As measured, C (diamond, Fd-3m) has a band gap of 5.4 eV (300 K). lonsdaleite (C) was studied in DFT (LDA), where its theoretical band gap equals 3.0 eV.

the NbNiO$_{4}$ (110) surface [I4$_{1}$md] (9.3 Å thin film) was studied in DFT-HSE06, where its ionization energy equals 8.4 eV.

Within PET-OMat-S (machine-learned potential), In$_{2}$Cu$_{2}$Mg$_{3}$ [P2/m] is found to have a volume of 20 Å³/atom.

Within DFT-PBEsol, substitutional La on the Ce site in alpha-NaFeO2-type CeKS$_{2}$ (site fraction 1/7) is found to have a lattice constant a of 4.163 Å, a lattice constant c of 21.72 Å, a mean distance from the doped site to its 6 nearest neighbours of 2.873 Å and a change in volume per atom of 0.893 %.

Within DFT-HSE06, the Al$_{2}$Ga$_{2}$BAs$_{5}$ (11$\bar{2}$0) surface [R3m] (7.8 Å thin film) is found to have a surface energy of 0.6 J/m2.

Within DFT-r2SCAN, a neutral Ir-on-Au antisite in AuIrV$_{6}$ [Pm$\bar{3}$] (periodic cell with 32 atoms) is found to have a mean outward shift of the defect site's first shell of neighbours of -0.043 Å and a largest shift of a host atom of 0.043 Å.

Within DFT-HSE06, a thin film exposing the (100) face of Ta$_{4}$N$_{5}$ (approx. thickness 14 Å, C instead of the outermost N) (remark: doubtful) is found to have a work function of 3.6 eV.

Within HISS, the Au$_{3}$Rb$_{5}$O$_{2}$ (100) surface [Pbam] (14.6 Å thin film) is found to have a theoretical smallest direct gap of 2.159 eV.

Within DFT-HSE06, neutral H in an interstitial position in Cr$_{2}$VScO$_{6}$ [R3] (periodic cell with 40 atoms) is found to have a theoretical gap between filled and empty levels of 0.449 eV, a net spin moment of the cell of 15 μB and a largest spin moment on one atom of 2.576 μB.

SbAsO$_{3}$ [P2$_{1}$/c] was studied in rVV10, where its energy of formation equals -1.4 eV/atom.

the cotunnite-type MnF$_{2}$ (001) surface (10.3 Å thin film) was studied in DFT-r2SCAN (remark: not the ground state; doubtful: the cells may differ in a second way, such as a distortion that only some of them made, so their differences needn't come from the stated change), where its electron affinity equals 3.4 eV.

Within DFT-PBEsol, 2H-YCuO2 [P63/mmc] is found to have a theoretical smallest direct gap of 2.743 eV.

Within r²SCAN+SOC, the (11-20) surface of Zr4C2SbS [P-6m2] (5.1 Å film) is found to have a theoretical band gap of 0.0 eV.

Within PET-OMat-S (machine-learned potential), Co$_{3}$Fe$_{2}$Si$_{3}$ [Amm2] is found to have a volume of 11 Å³/atom.

The (10-10) surface of V2Fe3Si [P63/mmc] (4.0 Å film) was studied in DFT-PBEsol, where its surface energy equals 3.1 J/m2.

the Cu$_{2}$AgSr (11$\bar{2}$0) surface [R3m] (4.3 Å thin film) was studied in PET-MAD-S 1.6 (machine-learned potential), where its surface energy equals 1.0 J/m2.

Within r²SCAN+rVV10, a neutral Zn-on-Mg antisite (next to 7 Mg, 1 Y and 6 Zn) in Mg7YZn5 [Cm] (26-atom cell, from the pure elements) is found to have a defect formation energy of 0.2 eV.

A (010) film of IrGa2O6 (about 10 Å thick (on the ordered crystal's own axes), with Se for the outermost O) was studied in DFT (LDA), where its net moment equals 0.0 μB/atom.

Sn$_{2}$Au$_{3}$Ge$_{2}$ [C2/m] was studied in PET-OMat-S (machine-learned potential), where its energy of formation equals 0.0 eV/atom.

Substitutional Al on the Ga site in Ga$_{2}$Te$_{5}$ [I4/m] (site fraction 1/16) was studied in DFT-r2SCAN, where its lattice constant a equals 8.151 Å, its lattice constant c equals 6.920 Å, its mean distance from the doped site to its 4 nearest neighbours equals 2.649 Å and its change in volume per atom equals 0.094 %.

Substitutional Y on the La site in m-NbLaO$_{4}$ (site fraction 1/4) was studied in BEEF-vdW (remark: doubtful: it includes the strain energy of another functional's geometry), where its substitution energy equals 0.1 eV.

The (10-10) surface of GaAl2As3 [P63mc] (3.5 Å film) was studied in DFT-r2SCAN, where its surface energy equals 0.6 J/m2.

Ca$_{4}$H$_{2}$F$_{2}$Br$_{3}$Cl [Fmm2] was studied in r²SCAN+D3(BJ), where its mean electron mass equals 0.66 m_e.

Within DFT-HSE06, ZrS$_{2}$ [Fd$\bar{3}$m] is found to have a theoretical smallest direct gap of 1.243 eV.

Within mBEEF, Bi$_{4}$Ti$_{3}$Ca [Fmmm] is found to have a density of states within about 0.4 eV of the Fermi level of 0.472 states/eV per atom.

the RuV$_{3}$Zr$_{2}$ (10$\bar{1}$0) surface [P6$_{3}$/mmc] (13.6 Å thin film) was studied in SG4, where its work function equals 3.5 eV.

PtNb$_{6}$B$_{7}$ [P1] (near pair) was studied in DFT-HSE06, where its density of states within about 0.4 eV of the Fermi level equals 0.257 states/eV per atom.

Zn$_{2}$CdS$_{2}$Te [P3m1] was studied in DFT-PBEsol (remark: without LO-TO splitting), where its top optical phonon equals 319 cm-1.

Within DFT-HSE06, the PdNb$_{4}$Ta$_{5}$ (110) surface [P4/mmm] (9.3 Å thin film) is found to have a theoretical band gap of 0.0 eV.

Within DFT-r2SCAN, substitutional Cs on the Ba site (6-fold site) in Ba$_{3}$SeO$_{6}$ [R$\bar{3}$] (site fraction 1/9) is found to have a lattice constant a of 6.241 Å, a lattice constant c of 14.51 Å, a mean distance from the doped site to its 6 nearest neighbours of 2.721 Å and a change in volume per atom of 3.011 %.

Within DFT-PBEsol, the Co$_{2}$RuMo$_{3}$Si$_{3}$ (11$\bar{2}$0) surface [P3m1] (5.9 Å thin film) is found to have a density of states within about 0.2 eV of the Fermi level of 0.754 states/eV per atom.

RuFe$_{3}$P$_{4}$ [C2] was studied in DFT-r2SCAN, where its energy of formation equals -0.2 eV/atom.